DFT results

| Formula | Space group | Case | Method | Theoretical minimum vertical band gap [eV] |
|---|---|---|---|---|
| HfPtS$_{2}$Se$_{2}$ | Pm | applied [010]–[100] shear of +1.5% | HSE06@PBE | 1.440 |